Formula & System & Method & Remark & Gibbs energy barrier at 25 °C (largest rise from the reactants or any minimum reached first) [kJ/mol] & Log10 of the Eyring rate per bond in s⁻¹ (25 °C, 1 mol/L of etchant) & Log10 of the second-order Eyring rate constant per bond in L mol⁻¹ s⁻¹ (25 °C, dilute limit) \\
\hline
aqueous cleavage of the Si-O bond of SiF-O at a corner of the cage Si4O6, whose other corners bear H (a cluster model of SiO2) by HF2⁻ & 3 added explicit waters, c(etchant) = 1 mol/L, along the associative path & ωB97M-V/SMD//B3LYP-D4 & this method missed its lab check & 33.2 & 7.0 & 7.0 \\